Calculated properties

compound; space group; system; theory; remark; isotropic part of the nitrogen-14 hyperfine tensor [MHz]; dipolar hyperfine coupling T of ¹⁴N (A∥ = A_iso + 2T) [MHz]; ¹⁴N quadrupole coupling constant e²qQ/h [MHz]; Voronoi spin population of the atom [electrons]
β-silicon nitride; #176; Si-H pair (Si_N–H_i), charge +1, spin 1/2, on the N site with 3 Si at a mean 1.74 Å, about Cs symmetry, nucleus: N with 3 Si at 1.72 to 1.75 Å, 2.9 Å from the atom with the most spin, mean of 2 alike; PBEsol on HSE06 geometries; this charge is never the stable one; 6.58; 1.46; -2.29; 0.029